- Ti2FeIr2CuAl2 (P-4m2), neutral Ti vacancy, 32-atom cell: r2SCAN meta-GGA density of states N(E) averaged over approximately EF ± 0.4 eV 0.353 states/eV per atom
- hexagonal CoNb3S6 (P6322), antimony atom occupying a niobium lattice site (Sb_Nb) (site 1 of 2), 1 of 12 replaced: HSE06 hybrid DFT (remark: doubtful: a missing or small moment may come from starting with too little spin, or none) density of states N(E) averaged over approximately EF ± 0.4 eV 0.235 states/eV per atom
- tetragonal Cu9Zn2Ge (P4/mmm), neutral zinc-on-germanium antisite defect (Zn_Ge), 48-atom supercell: r2SCAN meta-GGA density of states N(E) averaged over approximately EF ± 0.4 eV 0.289 states/eV per atom
- tetragonal Mg5In4Ga (P4/mmm): r2SCAN meta-GGA density of states N(E) averaged over approximately EF ± 0.4 eV 0.345 states/eV per atom
- orthorhombic NbWSSe3 (Pmn21): rVV10 density of states N(E) averaged over approximately EF ± 0.4 eV 0.463 states/eV per atom
- Zr2RuGa8 (P4/mmm), neutral Ru vacancy, 44-atom cell: DFT-LDA density of states N(E) averaged over approximately EF ± 0.4 eV 0.388 states/eV per atom
- tetragonal LaPd6Bi (P4/mmm), tin atom occupying a bismuth lattice site (Sn_Bi), 1 of 4 replaced: DFT (PBEsol) density of states N(E) averaged over approximately EF ± 0.4 eV 0.347 states/eV per atom
- C14 Laves phase ScTc2 (P63/mmc): DFT-LDA density of states N(E) averaged over approximately EF ± 0.4 eV 0.943 states/eV per atom